Simulation summary

Si substituting for Ga (12-fold site) in Y7Ga3N2 in P2/m (1 in 6) was studied in DFT (r2SCAN), where its unit-cell edge length a equals 4.741 Å, its unit-cell parameter b equals 4.589 Å, its c-axis length equals 12.19 Å, its ⟨d⟩ from the doped site to its 12 NNs equals 3.324 Å and its relative variation of the volume per atom equals -0.886 %. Within hybrid DFT (HSE06), Se3 Tl2 Zr1(010) surface in No. 11 (slab thickness = 8.0 Å) is found to have a CBM depth below vacuum of 3.24 eV. Within DFT (r2SCAN), B2 Ba1 Bi1 O7 Sb1 in No. 146 is found to have a volume of 14.2 A^3/atom. The (110) surface of Mg3La4Y in P4/mmm (8.2 Å film) was studied in hybrid DFT (HSE06), where its near-Fermi-level density of states (DOS, window half-width ≈ 0.2 eV) equals 0.984 states/eV per atom. Au1 Pt4 in No. 12 was studied in hybrid DFT (HSE06), where its volume equals 15.6 A^3/atom. Within TM, Al1 Ga2 Sr1 in No. 62 is found to have a near-Fermi-level density of states (DOS, window half-width ≈ 0.4 eV) of 0.332 states/eV per atom. A Ge substitutional on Sn in Cs2 Sn1 Te4 Zn1 in No. 121 (1/4 substitution) was studied in DFT-PBEsol, where its substitution energy E_sub equals 0.42 eV. C1 Ti2 V1(11-20) surface in No. 194 (slab thickness = 5.9 Å) was studied in r2SCAN+rVV10, where its theoretical E_gap equals 0.00 eV. Zn substituting for Al in IrAl2O6 in P42/mnm (1 in 8) was studied in DFT (r2SCAN), where its unit-cell edge length a equals 4.415 Å, its c-axis length equals 8.857 Å, its ⟨d⟩ from the doped site to its 6 NNs equals 2.007 Å and its relative variation of the volume per atom equals 1.394 %. Ge2 Mo1 Si2 W1(010) surface in No. 38 (slab thickness = 4.6 Å) was studied in r2SCAN+SOC (remark: doubtful), where its near-Fermi-level density of states (DOS, window half-width ≈ 0.2 eV) equals 0.570 states/eV per atom. Within r2SCAN+rVV10, a Nb substitutional on Hf (site 2 of 3) in Hf3 S7 Se1 Zr1 in No. 6 (1/6 substitution) (remark: doubtful) is found to have a net magnetic moment of the simulation cell (spin only) of 1 μB and a maximum spin magnetic moment on a single atom of 0.602 μB. Br2 I2 La1 Sc1 in No. 6 was studied in rVV10, where its compression modulus equals 21 GPa.